First-principles data

crystal & case & method & maximum attractive force on the departing SiH$_{2}$F [eV/Å] & height gain of the SiH$_{2}$F at peak restoring force [Å] & off-normal angle of the SiH$_{2}$F trajectory as it gets clear of the surface [deg] & lateral kinetic energy of SiH$_{2}$F as it clears the surface [eV] & internal (rotational + vibrational) kinetic energy of the ejected SiH$_{2}$F as it comes clear [eV] & kinetic energy of the substrate when the SiH$_{2}$F group clears the surface [eV] \\
\hline
(111) face of silicon with every top atom singly terminated by hydrogen and a subsequent HF loading of 3.5 nm⁻² & recoil ejection of SiH2F from the surface, recoil: 4.737 eV to whole SiH$_{2}$F, direction: outward normal, surface attachment: 1 Si-Si bond, depth of group's Si below highest atom: 0.64 Å, cell: 1.15 nm², temperature: 0 K, one trajectory & r²SCAN molecular dynamics & 2.10 & 0.610 & 23 & 0.03 & 0.07 & 0.64 \\